{"compound": "RhMnNi2Se8", "space_group": "C2/m, monoclinic", "system": "pressurized to 4 GPa", "method": "sX-LDA", "remark": "not the ground state; doubtful", "maximum local spin moment [μB]": 4.321}
{"compound": "Rb3FeH6", "space_group": "Fm-3m, cubic", "method": "B1WC", "maximum local spin moment [μB]": 1.162}
{"compound": "Mn2Cl2BrI", "space_group": "Cm", "system": "spins parallel", "method": "rev-vdW-DF2", "maximum local spin moment [μB]": 4.430}
{"compound": "Ba3IrO6", "space_group": "C2/m, monoclinic", "system": "(010) in-plane biaxial strain of +2.4%", "method": "DFT-PBEsol", "remark": "doubtful: two programs disagree under PBEsol", "maximum local spin moment [μB]": 1.513, "strain energy [meV/atom]": 7.827}
{"compound": "CmCl3", "space_group": "P63/m, hexagonal", "system": "sheared by +3.6% between the [11-20] and [1-100] axes", "method": "PBEsol+U", "maximum local spin moment [μB]": 6.767, "strain energy [meV/atom]": 1.728, "shear stress [GPa]": 0.632}
{"compound": "CoMn2NbO6", "space_group": "P1, triclinic", "method": "DFT (r2SCAN)", "maximum local spin moment [μB]": 4.221}
{"compound": "Sr2OsBiO6", "space_group": "R-3", "method": "HSE12s", "maximum local spin moment [μB]": 2.312}
{"compound": "Co2Ir3Al4", "space_group": "Pmmm, orthorhombic", "system": "++− spin pattern", "method": "AM05", "maximum local spin moment [μB]": 1.742}
{"compound": "Sr2LuFeO6", "space_group": "Fm-3m, cubic", "method": "r2SCAN+SOC", "maximum local spin moment [μB]": 2.567, "largest orbital moment magnitude on any atom [μB]": 0.009}
{"compound": "VBr2I", "space_group": "Ama2, orthorhombic", "system": "ferromagnetic alignment", "method": "HSE06+D3(BJ)", "maximum local spin moment [μB]": 1.949}
{"compound": "Fe2P2O7", "space_group": "C2/m, monoclinic", "system": "+1% [010] uniaxial strain", "method": "PBE0", "maximum local spin moment [μB]": 3.521}
{"compound": "RuCo3GeSi3", "space_group": "R3, rhombohedral", "system": "(0001) in-plane biaxial strain of -1%", "method": "AM05", "remark": "doubtful: the smearing may have much effect on the result", "maximum local spin moment [μB]": 0.009}
{"compound": "HoCsSe2", "space_group": "R-3m", "method": "HISS", "maximum local spin moment [μB]": 4.006}
{"compound": "RbCuMnTe2", "space_group": "I-4m2, tetragonal", "system": "+2.4% [001] uniaxial strain", "method": "SCAN+rVV10", "maximum local spin moment [μB]": 4.285, "strain energy [meV/atom]": 1.849, "longitudinal stress in uniaxial tension (+) or compression (−) [GPa]": 0.886}
{"compound": "SmAsO4", "space_group": "I41/a", "system": "+0.8% biaxial strain in the (001) plane", "method": "DFT-PBEsol", "maximum local spin moment [μB]": 4.969, "strain energy [meV/atom]": 1.239, "mean in-plane normal stress in the tension-positive convention [GPa]": 1.974}
{"compound": "Tl2FeSe2", "space_group": "Ibam, orthorhombic", "method": "hybrid DFT (HSE06)", "remark": "not the ground state", "maximum local spin moment [μB]": 3.522}